Q: What does r²SCAN give for the Al–N complex (Al_Ga–N_i) in hexagonal GaN (charge 0, C1 symmetry, local vibrational mode: the 3rd highest of 6, in a phonon gap)?
A: The angle between the c axis and the displacement of the defect Al atom is 25 deg.